First-principles data

Mg2CdAsAt3 (Pmm2) by r2SCAN+rVV10 → calculated density 5.49 g/cm^3
BaAlH5 (Pna21) by r2SCAN → calculated density 3.43 g/cm^3, ΔE vs. competing phases -42 meV per atom, E_coh 2.91 eV per atom
CuF2 (Pna21) by r2SCAN → calculated density 4.97 g/cm^3, ΔE vs. competing phases 13 meV per atom, E_coh 3.70 eV per atom [observed: CuF2 (P21/c): density = 4.85 g/cm³, cohesive energy = 3.55 eV per atom (heats of formation)]
CdP4 (P21/c) by PBE → calculated density 3.72 g/cm^3, E_coh 3.03 eV per atom [observed: density = 3.9 g/cm³ (monoclinic)]